Calculated properties

Q: What does r²SCAN ΔSCF on r²SCAN+rVV10 geometries give for a Ti atom (in C2H8NOTi; bonded to O and N, and to 2 O of the surface) of the adsorbed product of the step (O)2Ti(NMe2)2* + H2O → (O)2Ti(NMe2)(OH)* + HNMe2 (earlier: Ti(NMe2)4 binds at O-H and loses NMe2 as HNMe2, then the grafted group loses NMe2 as HNMe2 to another O-H) on hydroxylated anatase TiO2(001), with 4.7 terminal OH per nm² (coverage 0.78 per nm²) (remark: its lab check passed, but had no case like this; the real surface's full reconstruction is left out; one NMe2 had taken a further hydrogen beforehand, which the equation doesn't show; the product may have lower forms; less sure for a transition metal in a compound)?
A: The initial-state part of the Ti 2p3/2 shift (relative to the substrate's own line) is -0.80 eV.